DFT results

1. amorphous Si3N4 with 4.3 NH2 and 4.3 NH per nm², reaction N-H* + Ru(EtCp)(dmpd) → N-Ru(EtCp)* + Hdmpd (Ru(EtCp)(dmpd) = (2,4-dimethylpentadienyl)(ethylcyclopentadienyl)ruthenium) at a full inhibitor layer of acetylacetone (enol) (bound by Hacac + NH2* → C5H7O2* + NH3; 3.4 per nm²), less one molecule per cell,, 1.16 nm² cell: rev-vdW-DF2//r²SCAN+rVV10 (remark: not checked against measurements; a higher saddle may lie on the way; crowded by its periodic images; from a constrained structure, not a true saddle; its edge-sharing tetrahedra may be unusually reactive; one patch of a glass that a learned potential made; the constraint may raise the top; the slab has a lower form) Ea from the adsorbed state 2.96 eV
2. bare Si(001)-2×1 surface, reaction GeH2(g) → GeH2* (addition to dangling bonds; the Ge atom bridges the two sites) at neighbouring atoms of two dimers in one row (bare Si and bare Si), lateral cell area of 2.36 nm²: HSE06-D3(BJ)//r²SCAN+rVV10 (remark: r2SCAN+rVV10 missed its lab check on barriers; a barrierless path may exist; a lower path may exist; a state with two lone dangling bonds may have a lower, spin-polarized form) activation barrier from the adsorbed state 0.99 eV, ETS relative to separated reactants -2.04 eV, reverse barrier 0.98 eV